First-principles data

r2SCAN+D3(BJ) run on VCl2I (Amm2), neutral I interstitial, 32-atom cell finished: greatest distance moved by any host atom = 2.868 Å
revTPSS run on ZrTi6Sn2Si2 (R3m) finished: theoretical band gap = 0.00 eV
HSE12 run on InTiF5 (Imm2), (010) surface, 4.5 Å film finished: theoretical direct gap Eg,dir = 4.631 eV
r²SCAN run on V2Mn3Al (P4/mmm) (remark: doubtful) finished: ΔEf = -0.30 eV atom⁻¹
HSE06 run on TiNbO4 (Cm), V_Nb[0] (site 2 of 3), 36-atom simulation cell (remark: doubtful: the run may have ended in a false, metastable or unconverged electronic or spin state) finished: average DOS within approximately ±0.4 eV of the Fermi level = 0.249 states/eV per atom
vdW-DF2 run on AgCuHgGeTe4 (I-4), Ga substituting for Hg, 1 in 5 (remark: doubtful) finished: substitution energy E_sub = -0.66 eV
PBEsol run on W3Ta2NbPt6 (C2/m) finished: average DOS within approximately ±0.4 eV of the Fermi level = 0.655 states/eV per atom, energy of mixing ΔE_mix (reference states: WNbPt2 and WTaPt2, both in space group Cmmm) = -0.881 meV atom⁻¹
PBEsol run on TaMn (Pm-3m), (110) surface, 6.4 Å film finished: E_vac − EF = 4.75 eV
r²SCAN run on ZrTi2PdNi3P4 (Pm) finished: theoretical band gap = 0.00 eV
r²SCAN run on Ba7Bi3O2 (I4/mmm) finished: average DOS within approximately ±0.4 eV of the Fermi level = 0.465 states/eV per atom
HSEsol run on Sc2AgZn (P4/mmm), Ta_Sc, 1 of 16 replaced finished: average DOS within approximately ±0.4 eV of the Fermi level = 0.553 states/eV per atom
MS1 run on WRh3 (P63/mmc), Ag substituting for W, 1 in 6 finished: average DOS within approximately ±0.4 eV of the Fermi level = 0.762 states/eV per atom
EV93 run on CsCNSe (Pnma), (010) face, thickness t = 15.9 Å finished: ionisation energy = 4.73 eV
PBEsol run on alpha-tungsten diphosphide, (010) face, thickness t = 6.3 Å finished: average DOS within approximately ±0.2 eV of the Fermi level = 0.580 states/eV per atom
PBEsol run on zinc tin trioxide (ZnSnO3) (Pnc2), (010) face, thickness t = 11.7 Å finished: ionisation energy = 6.00 eV
HSE06 run on AgBO2 (C2/c), (001) surface, 3.8 Å film finished: CBM depth below vacuum = 2.89 eV